Simulation summary

PW91 gives Li₂PdIn [No. 216] (remark: doubtful) a density of states within about 0.4 eV of the Fermi level of 0.373 states/eV per atom.